With r2SCAN+rVV10, we obtain for CsLaFeZr6Cl18 [P-31c] a number of electrons in occupied 5p states per Cs atom of 6.0, a centre of gravity of the occupied Cs 5p states with respect to the top of the valence band of -8.62 eV, a number of electrons in occupied 5d states per La atom of 1.5, a number of electrons in occupied 4f states per La atom of 0.2, a centre of gravity of the occupied La 4f states with respect to the top of the valence band of -3.45 eV and a number of electrons in occupied 3d states per Fe atom of 6.8.

With r2SCAN+U shifted to the HSE06 gap, we obtain for ZnInVF6 [C2] a 589 nm refractive index along an indicatrix axis inclined at 43° to a of 1.62, a RI at 589 nm (along b) of 1.65 and a refractive index n for 589 nm light polarised at 44° to the c axis of 1.66.

Calculations on BaIn(AsO4)2 [C2/m] with r2SCAN meta-GGA yield a net magnetization of 0.1 Bohr magnetons per atom.

With r2SCAN+rVV10, we obtain for Y4SbTe3 [I4/mmm] a D(EF) of 0.49 per eV per atom.